First-principles data

Q: What does r2SCAN+rVV10 give for lithium iron nitride [Ibam]?
A: The net magnetic moment is 0.00 μB per atom.

Task: estimate the r2SCAN meta-GGA result for Li2Mn2(SO4)3 [Fmm2].
Answer: net magnetic moment 0.00 μB per atom